amorphous InGaZnO4, In atom (neighbours O at 2.10, 2.10, 2.16, 2.17, 2.21 and 2.45 Å; nearest metal Ga at 3.06 Å; 5.3 Å from the defect) at an O vacancy holding one H (charge 0; as H on metal; the missing O was bonded to 2 In, 1 Ga and 1 Zn; nearest metals In at 1.9 Å, In at 2.1 Å, Zn at 2.2 Å, Ga at 3.3 Å and Ga at 3.4 Å) / DFT-r2SCAN (remark: not checked against measurements; a learned potential made the glass; it may ionize in a larger cell; this method's Ga and In couplings were 30 to 70% too small in two measured radicals; the isotropic part lacks core polarization; this form is never the stable one in HSE06) / isotropic ¹¹⁵In hyperfine coupling: 127 MHz / principal ¹¹⁵In hyperfine value (smallest in size): 125 MHz / principal ¹¹⁵In hyperfine value (middle in size): 125 MHz / principal ¹¹⁵In hyperfine value (largest in size): 130 MHz